First-principles data

| Compound | Case | Theory | Remark | Result |
|---|---|---|---|---|
| OH-terminated amorphous Al2O3 (7.2 OH nm⁻²) | reaction [C4H11O3Si]* + Mo(CO)6 → [C4H11O3Si]Mo(CO)5* + CO at a full inhibitor layer of butyltrihydroxysilane (bound by Si(nBu)(OH)3 + OH* → SiC4H11O3* + H2O; 3.6 per nm²), less one molecule per cell,, cell footprint 1.11 nm², gas pressure set to 10 Pa | transition-state theory on rev-vdW-DF2//r2SCAN+rVV10 | not checked against measurements; one patch of a glass that a learned potential made; the reference layer relaxed to a lower form; the slab has a lower form; with estimated vibrations | log10 of the net rate per site in s⁻¹ at 150 °C, for this reaction in the absence of competing ones -10.9; log10 of the net rate per site in s⁻¹ at 250 °C, for this reaction in the absence of competing ones -8.8; log10 of the net rate per site in s⁻¹ at 350 °C, for this reaction in the absence of competing ones -7.4 |
| amorphous SiO2 with 4.1 OH per nm² | reaction [C4H12NSi]* + Ru(cymene)(chd) → [C4H12NSi]Ru(cymene)* + chd (Ru(cymene)(chd) = (1,3-cyclohexadiene)(p-cymene)ruthenium) at a full inhibitor layer of bis(dimethylamino)dimethylsilane (bound by SiMe2(NMe2)2 + H* → SiC4H12N* + C2H7N; 2.1 per nm²), less one molecule per cell,, 1.45 nm² cell, gas at 10 Pa | transition-state theory on r2SCAN+rVV10 | not checked against measurements; from a constrained structure, not a true saddle; one patch of a glass that a learned potential made; other bonds change too; the reference layer relaxed to a lower form; the separated products may be too high; the slab has a lower form; the true top may be higher; with estimated vibrations | log10 of the net rate per site in s⁻¹ at 150 °C, for this reaction in the absence of competing ones -25.4; log10 of the net rate per site in s⁻¹ at 250 °C, for this reaction in the absence of competing ones -21.2; log10 of the net rate per site in s⁻¹ at 350 °C, for this reaction in the absence of competing ones -18.3 |
| OH-terminated amorphous HfO2 (6.7 OH nm⁻²) | reaction O-H* + Hf(NMe2)4 → O-Hf(NMe2)3* + HNMe2 (Hf(NMe2)4 = tetrakis(dimethylamido)hafnium) at a full inhibitor layer of acetylacetone (enol) (bound by Hacac + OH* → C5H7O2* + H2O; 3.3 per nm²), less one molecule per cell,, cell footprint 1.19 nm², gas pressure set to 10 Pa | transition-state theory on ωB97M-V//r2SCAN+rVV10 | not checked against measurements; a surface atom is drawn up, over an unknown barrier; an unconfirmed saddle; one patch of a glass that a learned potential made; with estimated vibrations | log10 of the net rate per site in s⁻¹ at 150 °C, for this reaction in the absence of competing ones -14.9; log10 of the net rate per site in s⁻¹ at 250 °C, for this reaction in the absence of competing ones -13.3; log10 of the net rate per site in s⁻¹ at 350 °C, for this reaction in the absence of competing ones -12.2 |
| clean W(110) surface | reaction Hf(OiPr)4 → C12H27HfO4* + H* (by C-H scission; Hf(OiPr)4 = tetraisopropoxohafnium) at a full inhibitor layer of aniline (bound by aniline → C6H6N* + ½ H2; 2.0 per nm²), cell footprint 1.48 nm², gas pressure set to 10 Pa | transition-state theory on optB88-vdW//r2SCAN+rVV10 | not checked against measurements; assumes that the H is carried off; no path to this product was searched; with estimated vibrations | log10 of the net rate per site in s⁻¹ at 150 °C, for this reaction in the absence of competing ones -6.0; log10 of the net rate per site in s⁻¹ at 250 °C, for this reaction in the absence of competing ones -2.3; log10 of the net rate per site in s⁻¹ at 350 °C, for this reaction in the absence of competing ones -1.9 |
| clean Ru(0001) surface | reaction RuCp2 → C10H9Ru* + H* (by C-H scission; RuCp2 = bis(cyclopentadienyl)ruthenium) at a full inhibitor layer of (dimethylamino)trimethylsilane (bound by SiMe3(NMe2) → SiC5H14N* + ½ H2; 1.9 per nm²), less one molecule per cell,, cell footprint 1.57 nm², gas pressure set to 10 Pa | transition-state theory on rev-vdW-DF2//r2SCAN+rVV10 | not checked against measurements; other bonds change too; the inhibitors move aside, over an unknown barrier; with estimated vibrations | log10 of the net rate per site in s⁻¹ at 150 °C, for this reaction in the absence of competing ones 4.2; log10 of the net rate per site in s⁻¹ at 250 °C, for this reaction in the absence of competing ones 4.2; log10 of the net rate per site in s⁻¹ at 350 °C, for this reaction in the absence of competing ones 4.1 |
| non-crystalline Si3N4 with 4.3 surface NH2 and 4.3 surface NH per square nanometer | reaction N-H* + Ru(acac)3 → N-Ru(acac)2* + Hacac (Ru(acac)3 = tris(acetylacetonato)ruthenium), cell footprint 2.33 nm², gas pressure set to 10 Pa | transition-state theory on optB88-vdW//r2SCAN+rVV10 | r2SCAN+rVV10 missed its lab check on sticking probabilities; its edge-sharing tetrahedra may be unusually reactive; one patch of a glass that a learned potential made; the slab has a lower form | log10 of the net rate per site in s⁻¹ at 150 °C, for this reaction in the absence of competing ones -6.4; log10 of the net rate per site in s⁻¹ at 250 °C, for this reaction in the absence of competing ones -5.9; log10 of the net rate per site in s⁻¹ at 350 °C, for this reaction in the absence of competing ones -5.6; log10 of the net rate per site in s⁻¹ at 450 °C, for this reaction in the absence of competing ones -5.3 |